First-principles data

When fluorite-type SnO2 (Fm-3m) is calculated with r²SCAN, the enthalpy of formation is -1.59 eV per atom. When SnO2 (rutile, P42/mnm) is measured, the formation enthalpy is -138.8 kcal/mol, or -2.006 eV/atom. We ran mBJ on AlIn5N6 (P-4m2, tetragonal) (+2.25% biaxial (001) strain at constant perpendicular cell length) and found that its calculated smallest direct gap is 0.830 eV.